Simulation summary

Q: What does r2SCAN meta-GGA give for Zn2SiSe4 (I-4)?
A: The net spin moment is 0.00 μB/atom.

Task: estimate the r2SCAN+rVV10 result for K2Pd(OH)6 (R-3).
Answer: net spin moment 0.00 μB/atom